Formula	Case	Theory	Remark	Greatest depth of the Ar (below the host's highest atom, negative above it) [Å]	Closest approach of the projectile to any C atom [Å]	Greatest recoil energy of any of the slab's C atoms [eV]
(0001) surface of graphite	one impact of a neutral 14 eV Ar atom, incident at 60° from the normal, on a line that passes 1.42 Å from C at the top and 1.17 Å from C at the top, slab at 0 K	r2SCAN molecular dynamics	one trajectory, not a mean	-1.90	2.19	0.75